At the HSE06+D3(BJ) level, Ti replacing Se (Ti_{Se}) (site 3 of 3) in Se3Zr [P2_1/m] (1/24 substitution) (remark: doubtful) shows an energy of substitution of 2.84 eV.

At the r²SCAN+rVV10 level, Ga replacing Ni (Ga_{Ni}) in inverse spinel Fe2NiO4 [Imma] (1/4 substitution) (remark: doubtful: it includes the strain energy of another functional's geometry) shows an energy of substitution of -2.21 eV.